Calculated properties

alpha-CaH₂ | PET-OMAD-S (machine-learned potential) | Voigt–Reuss–Hill shear modulus 31.94 GPa | E_VRH 78.39 GPa | Poisson's ratio (Voigt–Reuss–Hill average) 0.227 | longitudinal wave velocity of the polycrystalline aggregate 6.651 km/s | v_t (polycrystal) 3.950 km/s | Debye temperature (elastic) 578.9 K